A Ga atom (neighbours O at 1.82, 1.90, 1.98 and 2.25 Å; H at 1.67 Å; nearest metal Zn at 2.87 Å; 1.67 Å from the defect) at an O vacancy holding two H (charge 0; as two H on metals; the missing O was bonded to 2 Ga and 1 Zn; nearest metals Ga at 1.8 Å, Zn at 2.0 Å, Zn at 3.0 Å, Zn at 3.1 Å and Ga at 3.2 Å) in a-Ga-Zn-O (cation ratio Ga:Zn = 1:1) was studied in HSE06 ΔSCF on r²SCAN geometries (remark: not checked against measurements; a learned potential made the glass; includes a lasting rearrangement of the glass), where its core-level Ga 2p binding-energy shift (relative to its element's mean in the defect-free film) equals 0.40 eV.
A Ga atom (neighbours O at 1.78, 1.84, 1.88 and 2.09 Å; nearest metal Ga at 3.11 Å; 1.68 Å from the defect) at an O vacancy (charge +2; the missing O was bonded to 3 Ga; nearest metals Ga at 1.7 Å, Ga at 2.4 Å, Ga at 2.7 Å, Ga at 2.9 Å and Ga at 3.2 Å) in a-Ga-Zn-O (cation ratio Ga:Zn = 5:1) was studied in LAK ΔSCF on r²SCAN geometries (remark: not checked against measurements; a learned potential made the glass; without the cell's charged background, about 0.2 eV higher per unit of positive charge), where its core-level Ga 2p binding-energy shift (relative to its element's mean in the defect-free film) equals 0.40 eV.
A Ga atom (neighbours O at 1.85, 1.93, 1.94 and 2.05 Å; H at 1.65 Å; nearest metal Zn at 2.70 Å; 1.65 Å from the defect) at interstitial H (charge -1; as H on metal; nearest metals Ga at 1.6 Å, In at 1.9 Å, Zn at 2.7 Å, Zn at 3.0 Å and Ga at 3.2 Å) in In-Ga-Zn oxide (amorphous, 2:1:3 metal atomic ratio) was studied in LAK ΔSCF on r²SCAN geometries (remark: not checked against measurements; a learned potential made the glass; usually not the lowest form at this charge; without the cell's charged background, about 0.2 eV higher per unit of positive charge), where its core-level Ga 2p binding-energy shift (relative to its element's mean in the defect-free film) equals -0.29 eV.
A Ga atom (neighbours O at 1.85, 1.86 and 1.91 Å; H at 1.54 Å; nearest metal Zn at 3.04 Å; 1.54 Å from the defect) at interstitial H (charge -1; as H on metal; nearest metals Ga at 1.5 Å, Zn at 2.2 Å, Ga at 2.7 Å, Ga at 3.2 Å and Zn at 3.7 Å) in amorphous Ga-Zn oxide (Ga:Zn = 2:1) was studied in r²SCAN ΔSCF (remark: not checked against measurements; a learned potential made the glass; usually not the lowest form at this charge; without the cell's charged background, about 0.2 eV higher per unit of positive charge), where its core-level Ga 2p binding-energy shift (relative to its element's mean in the defect-free film) equals 0.25 eV.
A Ga atom (bonded to 5 O at 1.85 to 2.03 Å; 3.6 Å from the defect's centre; 2.3 Å into the amorphous InGaZnO4 from the interface) at Sn on Ga's site with added H (charge +2; 1.1 Å into the amorphous InGaZnO4 from the interface) in a stack of amorphous Al2O3 on amorphous InGaZnO4 was studied in r²SCAN ΔSCF on HSE06 geometries (remark: atoms' shifts narrowly missed their lab check; one small model of the interface; includes a wider rearrangement of the stack), where its core-level Ga 2p binding-energy shift (relative to the same atom without the defect) equals 0.57 eV.
A Ga atom (bonded to 4 N at 1.94 to 1.98 Å; 2.0 Å from the defect's centre; 1.6 Å into the GaN from the interface at the N face (000-1) of GaN) at an N dangling bond (backed by three Ga) (charge 0; spin moment 1 μB; 1.2 Å into the GaN from the interface at the N face (000-1) of GaN) in a stack of HfO2 on (0001)-oriented GaN was studied in HSE06 ΔSCF (remark: atoms' shifts narrowly missed their lab check; one small model of the interface; the mean of any spin-split line), where its core-level Ga 2p binding-energy shift (relative to the mean line inside the GaN without the defect) equals -0.03 eV.
A Ga atom (bonded to 1 H at 1.65 Å and 3 N at 1.93 to 1.95 Å; bonded to the added H; 0.9 Å into the GaN from the interface at the Ga face (0001) of GaN) at an O vacancy with added H (charge +1; 0.7 Å into the amorphous Al2O3 from the interface at the Ga face (0001) of GaN) in a stack of Al2O3 on (0001)-oriented GaN was studied in HSE06 ΔSCF (remark: atoms' shifts narrowly missed their lab check; one small model of the interface; the glass has partly ordered), where its core-level Ga 2p binding-energy shift (relative to the mean line inside the GaN without the defect) equals 0.47 eV.
A complex of a Zr dopant on an Al site and a Ga dopant on an Al site in wurtzite aluminium nitride (space group P6_3mc) (charge +1, atom: Ga with 4 N at 1.93 to 1.97 Å, part of the defect) was studied in HSE06 ΔSCF on r²SCAN geometries (remark: such values missed their lab check, which had only other elements), where its core-level Ga 2p binding-energy shift (relative to Ga on Al's site at charge 0) equals 0.56 eV.
A Ga atom (with a share of the trapped electrons; neighbours O at 1.91, 1.96 and 2.05 Å; nearest metal Zn at 2.49 Å; 1.65 Å from the defect) at an O vacancy holding one H (charge -1; as H on metal; the missing O was bonded to 1 Ga and 2 Zn; nearest metals Zn at 1.6 Å, Ga at 1.6 Å, Zn at 2.6 Å, Zn at 2.7 Å and Zn at 3.4 Å) in In-Ga-Zn oxide (amorphous, 2:1:1 metal atomic ratio) was studied in HSE06 ΔSCF on r²SCAN geometries (remark: not checked against measurements; a learned potential made the glass; it may ionize in a larger cell; metals trap two of the electrons, and in HSE06 such forms are almost never as stable as charge +1; without the cell's charged background, about 0.2 eV higher per unit of positive charge), where its core-level Ga 2p binding-energy shift (relative to its element's mean in the defect-free film) equals -0.43 eV.
The nearest metal to an H on metal at an O vacancy holding two H (charge +2) in amorphous In-Ga-Zn oxide (In:Ga:Zn = 1:3:2) was studied in r²SCAN ΔSCF (remark: not checked against measurements; a learned potential made the glass; without the cell's charged background, about 0.2 eV higher per unit of positive charge; some sites include a lasting rearrangement of the glass), where its core-level Ga 2p binding-energy shift (relative to its element's mean in the defect-free film, mean over 7 sites where that is Ga) equals 0.44 eV, its core-level Ga 2p binding-energy shift (relative to its element's mean in the defect-free film, lowest of 7 sites where that is Ga) equals -0.19 eV and its core-level Ga 2p binding-energy shift (relative to its element's mean in the defect-free film, highest of 7 sites where that is Ga) equals 0.83 eV.
Within HSE06 ΔSCF on r²SCAN geometries, a Re dopant on a Ga site in wurtzite gallium mononitride (space group P6_3mc) (charge +4, atom: Ga with 4 N at 1.90 to 2.14 Å, 3.3 Å from the defect) (remark: such values missed their lab check, which had only other elements) is found to have a core-level Ga 2p binding-energy shift (relative to the perfect crystal) of 1.85 eV.
A Ga atom (bonded to 1 H at 1.80 Å and 4 N at 1.98 to 2.03 Å; bonded to the added H; 4.0 Å into the GaN from the interface at the N face (000-1) of GaN) at interstitial H (charge -1; 4.7 Å into the GaN from the interface at the N face (000-1) of GaN) in a stack of GaN/Si3N4 heterostructure formed on the polar surfaces of GaN was studied in HSE06 ΔSCF (remark: atoms' shifts narrowly missed their lab check; one small model of the interface), where its core-level Ga 2p binding-energy shift (relative to the same atom without the defect) equals -0.73 eV.